Ta5Sb (tantalum antimonide) (P2/m) was studied in AM05, where its N(E) within ~0.2 eV of EF equals 0.688 states/eV per atom.

V2WC2 (Cmc21) was studied in r2SCAN, where its N(E) within ~0.2 eV of EF equals 0.526 states/eV per atom.